First-principles data

* Cl/Si(001)-(2×1) with rebonded SB-type steps, reaction SiH4(g) + Cl* → SiH3* + HCl(g) (exchange with a surface group; the two bonds swap partners) at a surface Si atom that is rebonded to a step, 4.73 nm² cell: ωB97M-V//r2SCAN+rVV10 with a CCSD(T) cluster correction (remark: not checked against measurements) reactant adsorption energy (negative if bound) -0.31 eV, E(separated products) − E(separated reactants) 0.53 eV, product-complex energy relative to the separated reactants (products adsorbed, not yet desorbed) 0.46 eV, ΔE_des of the gaseous product 0.07 eV